At the r²SCAN+rVV10 level, an Au(111) coating on ZrSiO₄(101) shows an interfacial spacing d of 2.56 Å. At the r²SCAN with HSE06 band edges level, CoGa on AlGaN2(0001) (remark: this method failed its lab check) shows an n-SBH of 2.11 eV and a p-SBH of 2.08 eV.